DFT results

Task: estimate the rev-vdW-DF2//r2SCAN+rVV10 result for the reaction N-H* + HfCl4 → N-HfCl3* + HCl on amine-functionalized monoclinic HfO$_{2}$(001) bearing 3.8 bridging NH$_{2}$ and 3.8 bridging OH groups per square nanometer (1.06 nm² cell) (remark: r2SCAN+rVV10 missed its lab check on barriers; the slab has a lower form).
Answer: activation barrier from the adsorbed state 1.45 eV and ΔE‡ relative to the separated reactants -0.50 eV

Task: estimate the optB88-vdW//r2SCAN+rVV10 result for the reaction O-H* + Ir(acac)3 → O-Ir(acac)2* + Hacac (Ir(acac)3 = tris(acetylacetonato)iridium) at a full inhibitor layer of (dimethylamino)trimethylsilane (bound by SiMe3(NMe2) + H* → SiC3H9* + C2H7N; 2.8 per nm²), less one molecule per cell, on amorphous SiO$_{2}$ film surface with an areal OH density of 4.1/nm² (1.45 nm² cell) (remark: not checked against measurements; from a constrained structure, not a true saddle; one patch of a glass that a learned potential made; the slab has a lower form; the top may be a constrained point on the way into the layer).
Answer: ΔE‡ relative to the separated reactants 0.24 eV

Task: estimate the transition-state theory on r2SCAN+rVV10 result for H2 adsorbed on TiN(111), with a full layer of O in the places of the next N, and H on one O in three, carrying the product of O-H* + MoCp2H2 → O-MoH(C5H5)2* + H2 (0.93 nm² cell, gas at 10 Pa) (remark: not checked against measurements; the precursor's own reaction is doubtful; the reference surface relaxed to a lower form).
Answer: log10 of the equilibrium site occupancy (fraction of sites) by the intact molecule at 250 °C, neglecting reactions -7.8

Task: estimate the transition-state theory on rev-vdW-DF2//r2SCAN+rVV10 result for the reaction [C4H9S]* + MoCl5 → Cl* + [C4H9S]MoCl4* at a full inhibitor layer of butanethiol (bound by BuSH → C4H9S* + ½ H2; 5.3 per nm²), less one molecule per cell, on W(110) with a (2×1) overlayer of 0.5 ML O in threefold hollow sites (1.70 nm² cell, gas at 10 Pa) (remark: not checked against measurements; each molecule is taken to wait as the bound ion; from a constrained structure, not a true saddle; the reference layer relaxed to a lower form; the top may be a constrained point on the way into the layer; with estimated vibrations).
Answer: log10 k$_{r}$ (reverse reaction, k$_{r}$ in s⁻¹) at 400 °C 10.8